Within vdW-DF-C09, a neutral Pd antisite on the Au site (Pd$_\text{Au}$) (site 1 of 2) in La$_{8}$Ir$_{3}$PdAu$_{4}$ (R-3m) (32-atom cell, from the pure elements) (remark: doubtful: it includes the strain energy of another functional's geometry) is found to have a formation energy of 0.07 eV.
Within SG4, a neutral vacancy on the Hf sublattice (V$_\text{Hf}$) in HfTiNi$_{2}$Cu$_{2}$Ga$_{2}$ (P-4m2) (32-atom cell, from the pure elements) (remark: doubtful: it includes the strain energy of another functional's geometry) is found to have a formation energy of 1.18 eV.
A neutral Pd antisite on the In site (Pd$_\text{In}$) (next to 5 In and 6 Pd) in PdIn (C2/m) (30-atom cell, In-rich) was studied in r2SCAN+rVV10, where its formation energy equals 2.20 eV.
Within PBEsol, a neutral Ti antisite on the Ni site (Ti$_\text{Ni}$) (site 4 of 4) in Ti$_{5}$Ni$_{5}$Ge$_{6}$ (Pm) (32-atom cell, from the pure elements) is found to have a formation energy of -0.56 eV.
Within PBEsol+D3(BJ), a neutral Ga vacancy (site 1 of 2) in In4Ga3AlP8 (Cm) (32-atom cell, from the pure elements) (remark: doubtful: it includes the strain energy of another functional's geometry) is found to have a formation energy of 4.38 eV.
A neutral Te-on-Se antisite (site 3 of 3) in Mg2Cd3Se3Te2 (Cm) (30-atom cell, from the pure elements) was studied in vdW-DF-C09 (remark: doubtful: it includes the strain energy of another functional's geometry), where its formation energy equals 0.62 eV.
A neutral He interstitial in MgMnCo3O8 (C2) (26-atom cell, from the pure elements) was studied in PBEsol, where its formation energy equals 0.77 eV.
Within HSE06, a neutral P antisite on the As site (P$_\text{As}$) (site 2 of 5) in In$_{4}$Al$_{4}$P$_{3}$As$_{5}$ (Cm) (32-atom cell, from the pure elements) (remark: doubtful: it includes the strain energy of another functional's geometry) is found to have a formation energy of -0.01 eV.
A neutral vacancy on the Pt sublattice (V$_\text{Pt}$) (site 5 of 5) in Pt$_{5}$SSe$_{8}$Te (P3m1) (45-atom cell, from the pure elements) was studied in rev-vdW-DF2 (remark: doubtful: it includes the strain energy of another functional's geometry), where its formation energy equals 1.68 eV.
Within r2SCAN, a neutral vacancy on the Sn sublattice (V$_\text{Sn}$) (5-fold site) in Sr$_{2}$Pd$_{4}$Sn$_{3}$As (P-4m2) (30-atom cell, from the pure elements) (remark: doubtful) is found to have a formation energy of 2.04 eV.
Within PBEsol, a neutral Al antisite on the Fe site (Al$_\text{Fe}$) in L21 TiFe$_{2}$Al (32-atom cell, from the pure elements) is found to have a formation energy of 0.46 eV.
A neutral vacancy on the Ca sublattice (V$_\text{Ca}$) in Ca$_{2}$ZnGa$_{7}$ (P-4m2) (30-atom cell, from the pure elements) was studied in HSE06 (remark: doubtful: it includes the strain energy of another functional's geometry), where its formation energy equals 2.52 eV.
A neutral vacancy on the Mg sublattice (V$_\text{Mg}$) in MgAu$_{4}$CuAl$_{2}$ (R-3m) (32-atom cell, from the pure elements) was studied in PBEsol, where its formation energy equals 1.09 eV.
Within r2SCAN+D4, a neutral Al vacancy (3-fold site) in Ba4SrGaAl5 (P-6m2) (33-atom cell, from the pure elements) is found to have a formation energy of 1.10 eV.
Within r2SCAN, a neutral vacancy on the Se sublattice (V$_\text{Se}$) (next to 1 Cd and 3 Hg) in Cd$_{6}$HgS$_{5}$Se$_{2}$ (R3m) (42-atom cell, from the pure elements) is found to have a formation energy of 1.65 eV.
Within OFR2, a neutral vacancy on the Te sublattice (V$_\text{Te}$) (site 3 of 4) in MgHg$_{4}$SeTe$_{4}$ (Imm2) (30-atom cell, from the pure elements) (remark: doubtful: it includes the strain energy of another functional's geometry) is found to have a formation energy of 1.90 eV.
A neutral vacancy on the P sublattice (V$_\text{P}$) (site 1 of 6) in GaAlBP$_{3}$ (P3m1) (48-atom cell, from the pure elements) was studied in LDA (remark: doubtful: it includes the strain energy of another functional's geometry), where its formation energy equals 3.48 eV.
A neutral Rh-on-Sn antisite (7-fold site) in Rh3Sn7 (Im-3m) (40-atom cell, Rh-rich) was studied in LDA (remark: doubtful: it includes the strain energy of another functional's geometry), where its formation energy equals -0.16 eV.
A neutral W antisite on the Mo site (W$_\text{Mo}$) in WMoCrC$_{3}$ (P3m1) (24-atom cell, from the pure elements) was studied in PBEsol, where its formation energy equals -0.03 eV.
Within PBEsol, a neutral vacancy on the Si sublattice (V$_\text{Si}$) (site 3 of 5) in Si$_{5}$C$_{3}$ (P3m1) (32-atom cell, Si-rich) is found to have a formation energy of -2.10 eV.
A neutral vacancy on the Sn sublattice (V$_\text{Sn}$) (next to 3 Ge and 1 Si) in Sn$_{5}$Ge$_{6}$Si$_{5}$ (P3m1) (64-atom cell, from the pure elements) was studied in r2SCAN+D3(BJ), where its formation energy equals 2.39 eV.
Within PET-OMat-S (machine-learned potential), a neutral vacancy on the Pd sublattice (V$_\text{Pd}$) in Sc$_{4}$Pt$_{2}$PdCu (R-3m) (32-atom cell, from the pure elements) is found to have a formation energy of 1.72 eV.
Neutral H at an interstitial site (H$_\text{i}$) in RbPbSbCl$_{6}$ (P312) (27-atom cell, from the pure elements) was studied in PBEsol+D3(BJ) (remark: doubtful: it includes the strain energy of another functional's geometry), where its formation energy equals 1.25 eV.
Within PET-OMat-S (machine-learned potential), a neutral vacancy on the Ti sublattice (V$_\text{Ti}$) (site 4 of 5) in Ti$_{5}$NbC$_{2}$N$_{4}$ (P3m1) (48-atom cell, from the pure elements) is found to have a formation energy of 3.50 eV.